Compound & Space group & Functional & Volume [Å³/atom] \\
\hline
Cu3Mn(SeO3)4 & P-1 & r²SCAN+U & 12 \\
La2AuAl3 & Fmmm & r2SCAN & 25 \\